Calculated properties

We ran r2SCAN + Landauer transport on interstitial F at the (101) twin boundary in C54 TiSi2 (2.49 solute atoms per nm², with a the shortest axis and c the longest) (remark: this method missed its lab check on pure metals' clean boundaries; may not be converged) and found that its excess specific resistance relative to the clean boundary is 0.533 fΩ m², its AR is 1.52 fΩ m², its average electron reflection coefficient is 49.4 % and its area-normalised Landauer conductance, G/A is 0.3259 ×10¹⁵ S/m².
We ran r2SCAN + Landauer transport on the asymmetric (-5 -3 4)/(-3 2 1) grain boundary (misorientation 31°) in θ-CuAl2 decorated with O interstitials (88 sites prescreened with a machine-learned potential, this one at rank 3 from the most stable, 0.91 solute atoms per square nanometre) (remark: this method missed its lab check on pure metals' clean boundaries) and found that its excess specific resistance relative to the clean boundary is 0.080 fΩ m², its AR is 1.08 fΩ m², its ⟨R⟩ for electrons impinging from the (-5 -3 4) grain is 51.3 %, its ⟨R⟩ for electrons impinging from the (-3 2 1) grain is 49.8 % and its area-normalised Landauer conductance, G/A is 0.4684 ×10¹⁵ S/m².
When Cl substituting for Ru at the Σ3 (112)[1-10] symmetric tilt grain boundary in CsCl-type RuAl (solute coverage 1.15 atoms/nm²) is calculated with PBEsol + Landauer transport (remark: the same calculation in r2SCAN missed its lab check on pure metals' clean boundaries; may not be converged), the excess specific resistance relative to the clean boundary is 0.316 fΩ m², the AR is 0.938 fΩ m², the average electron reflection coefficient is 56.2 % and the area-normalised Landauer conductance, G/A is 0.5986 ×10¹⁵ S/m².
We ran r2SCAN + Landauer transport on Cl at the Σ3 (112) coherent twin (symmetric tilt about [1-10]) in bcc Mo (dopant on Mo site, 2.74 dopant atoms/nm²) (remark: this method missed its lab check on pure metals' clean boundaries; may not be converged) and found that its excess specific resistance relative to the clean boundary is 0.265 fΩ m², its AR is 0.919 fΩ m², its average electron reflection coefficient is 52.4 % and its area-normalised Landauer conductance, G/A is 0.5707 ×10¹⁵ S/m².
We ran LAK + Landauer transport on fluorite CoSi2 Σ11 (113)[1-10] STGB containing Mo substituted for Co (solute coverage 1.07 atoms/nm²) (remark: the same calculation in r2SCAN missed its lab check on pure metals' clean boundaries; may not be converged) and found that its excess specific resistance relative to the clean boundary is -0.12 fΩ m², its AR is 1.95 fΩ m², its average electron reflection coefficient is 60.7 % and its area-normalised Landauer conductance, G/A is 0.3120 ×10¹⁵ S/m².
When the Ag impurity in the coherent twin boundary (Σ3 [1-10](111) symmetric tilt) of FCC Cu (dopant on Cu site, 1.51 dopant atoms/nm²) is calculated with PBEsol + Landauer transport (remark: the same calculation in r2SCAN missed its lab check on pure metals' clean boundaries; the solute hardly binds there; the solute's site lies off the boundary plane; may not be converged), the excess specific resistance relative to the clean boundary is 0.016 fΩ m², the AR is 0.0427 fΩ m², the average electron reflection coefficient is 4.54 % and the area-normalised Landauer conductance, G/A is 1.064 ×10¹⁵ S/m².
We ran r2SCAN + Landauer transport on S substituting for Al at the Σ11 (113)[1-10] symmetric tilt grain boundary in L12 Al3Sc (solute coverage 0.9 atoms/nm²) (remark: this method missed its lab check on pure metals' clean boundaries; may not be converged) and found that its excess specific resistance relative to the clean boundary is 0.060 fΩ m², its AR is 1.80 fΩ m², its average electron reflection coefficient is 50.7 % and its area-normalised Landauer conductance, G/A is 0.2820 ×10¹⁵ S/m².
When the fcc Rh Σ5(001) twist GB with N solute (interstitial site, solute coverage 1.38 atoms/nm²) is calculated with r2SCAN + Landauer transport (remark: this method missed its lab check on pure metals' clean boundaries; may not be converged), the excess specific resistance relative to the clean boundary is 0.031 fΩ m², the AR is 0.429 fΩ m², the average electron reflection coefficient is 50.5 % and the area-normalised Landauer conductance, G/A is 1.178 ×10¹⁵ S/m².
When S substituting for Ni at the Σ3 (111)[1-10] symmetric tilt grain boundary in CsCl-type NiAl (solute coverage 3.52 atoms/nm²) is calculated with r2SCAN + Landauer transport (remark: this method missed its lab check on pure metals' clean boundaries; the solute changed the boundary's structure; may not be converged), the excess specific resistance relative to the clean boundary is 0.702 fΩ m², the AR is 1.40 fΩ m², the average electron reflection coefficient is 60.2 % and the area-normalised Landauer conductance, G/A is 0.4298 ×10¹⁵ S/m².
We ran r2SCAN + Landauer transport on interstitial C at the asymmetric 53° GB in hexagonal close-packed Ru with boundary planes (12 -10 -2 3)/(-4 -6 10 13) (123 sites prescreened with a machine-learned potential, this one at rank 24 from the most stable, 0.77 solute atoms per square nanometre) (remark: this method missed its lab check on pure metals' clean boundaries) and found that its excess specific resistance relative to the clean boundary is 0.019 fΩ m², its AR is 0.805 fΩ m², its mean electron reflection probability for incidence from the (12 -10 -2 3) grain is 52.5 %, its mean electron reflection probability for incidence from the (-4 -6 10 13) grain is 59.6 % and its area-normalised Landauer conductance, G/A is 0.6963 ×10¹⁵ S/m².
We ran LAK + Landauer transport on Zn-doped Σ5 (210)[001] symmetric tilt grain boundary in fcc Ir (dopant on Ir site, 3.03 dopant atoms/nm²) (remark: the same calculation in r2SCAN missed its lab check on pure metals' clean boundaries; may not be converged) and found that its excess specific resistance relative to the clean boundary is 0.346 fΩ m², its AR is 0.831 fΩ m², its average electron reflection coefficient is 62.6 % and its area-normalised Landauer conductance, G/A is 0.7541 ×10¹⁵ S/m².
When silver incorporated on the silicon sublattice at the [1-10]-axis (112) symmetric tilt grain boundary of C11b-phase MoSi2 (solute coverage 1.22 atoms/nm²) is calculated with LAK + Landauer transport (remark: the same calculation in r2SCAN missed its lab check on pure metals' clean boundaries; may not be converged; sensitive to the cell, as the crystal has few channels), the excess specific resistance relative to the clean boundary is 1.9 fΩ m², the AR is 18.3 fΩ m², the average electron reflection coefficient is 68.1 % and the area-normalised Landauer conductance, G/A is 0.03717 ×10¹⁵ S/m².